First-principles data

With PBEsol, we obtain for N on the O site (site 2 of 2) in GeO₂ [I4̄] (sublattice concentration 1/24) a total spin magnetic moment of the cell of 1 μB and a max. atomic spin moment ms of 0.664 μB. Calculations on BaSrOsRhO₆ [R3] with PBEsol yield a V/N of 13 A^3/atom. With r2SCAN, we obtain for Si substituting for Al (site 1 of 5) in NiAg4Al5 [Pm] (1 in 20) a substitution energy of 1.1 eV. Calculations on a neutral Fe vacancy (site 1 of 3) in Mn2Fe3Ga3 [Pmmm] (32-atom cell, from the pure elements) with r²SCAN+rVV10 yield a formation energy E_f of 1.5 eV. Calculations on Co₃Pt₃Ni [R3m] with r2SCAN yield a density of states N(E) averaged over approximately EF ± 0.4 eV of 0.969 states/eV per atom, a spin polarisation near the Fermi level of -63.72 % and a max. atomic spin moment ms of 2.130 μB. With HSE06, we obtain for Mn₁₅VB₁₆ [P1] a density of states N(E) averaged over approximately EF ± 0.4 eV of 0.258 states/eV per atom, a spin polarisation near the Fermi level of -13.56 % and a max. atomic spin moment ms of 2.996 μB. With r2SCAN, we obtain for the (10-11) surface of Ca6Sn2O [P-3m1] (12.3 Å film) a nearest-neighbor distance averaged over all atoms of 2.616 Å, a slab thickness between the outermost nuclei of 11.36 Å and a minimum distance between any two atoms of 2.235 Å. With HSE06@PBE, we obtain for the (010) surface of Ga6PAs5 [Cm] (6.0 Å film) a calculated smallest direct gap of 1.294 eV. Calculations on a (010) film of LuYO4 (about 7 Å thick (on the ordered crystal's own axes), with La for the outermost Lu) with HSE12 yield a calculated smallest direct gap of 4.401 eV. Calculations on Ti4Ir3 [P-1] with PBEsol yield a V/N of 15 A^3/atom. With HSE06+D3(BJ), we obtain for a neutral S vacancy defect (site 2 of 2) in Ga₈TeSe₅S₂ [Pm] (32-atom cell, μi = μi(pure element)) (remark: doubtful: it includes the strain energy of another functional's geometry) a formation energy E_f of 3.8 eV. With MACE-MPA-0 (machine-learned potential), we obtain for TaCoCuAl [P4mm] (remark: without LO-TO splitting) a top zone-centre optical mode of 313 cm-1.